{"formula": "HI adsorbed on the Mo(111) surface", "xc": "RPBE//rev-vdW-DF2", "remark": "the same calculation in rev-vdW-DF2 missed its lab check on binding energies", "harmonic free energy of adsorption at 10 Pa (200 °C) [eV]": 0.88, "harmonic free energy of adsorption at 10 Pa (300 °C) [eV]": 1.10, "harmonic free energy of adsorption at 10 Pa (400 °C) [eV]": 1.32}